Computed values

According to revPBE, Mo2IrCu (Pmm2) (at 8 GPa) has a Fermi-level density of states of 0.675 states/eV per atom and an average v_F of 4.060 10⁵ m/s. At the PBEsol+U level, rutile CoF2 (-3.6% (001) biaxial strain) shows a magnetic moment of 0.00 Bohr magnetons per atom. At the PBEsol level, β-GaCo (+1.6% strain applied along the [111] axis) shows a density of states N(E) averaged over approximately E_F ± 0.2 eV of 0.621 states/eV per atom, an average v_F of 2.564 10⁵ m/s, a strain-induced change in total energy of 2.878 meV per atom and a uniaxial stress (tension positive) of 4.392 GPa. At the revPBE level, PbSnS2 (No. 123) shows an average volume per atom of 26.9 A^3/atom. At the rev-vdW-DF2 level, a freestanding sheet of BiSbSe3 (remark: doubtful) shows an ionization potential of 5.99 eV. According to PBE, a freestanding sheet of TiHfSe2Te2 (uniaxial strain of +1% parallel to the shortest primitive vector) (remark: doubtful) has a workfunction of 4.84 eV. At the r2SCAN level, Ni2HfSi2 (No. 139) shows a density of states N(E) averaged over approximately E_F ± 0.2 eV of 0.490 states/eV per atom. At the Stillinger-Weber (force field) level, Hg4SSe2Te (No. 156) shows an average volume per atom of 28.6 A^3/atom.